First-principles data

According to ωB97X-D3(BJ), gaseous Fe(OAc)3⁺ (triplet, cation of: tris(acetato)iron) has a stockholder (Hirshfeld) charge on Fe of 0.53 e, a least positive Hirshfeld charge on one acetato ligand of 0.15 e, a most positive Hirshfeld charge on one acetato ligand of 0.17 e, a Hirshfeld atomic spin population of iron of 2.00 and a Hirshfeld spin population on each acetato ligand of 0.00.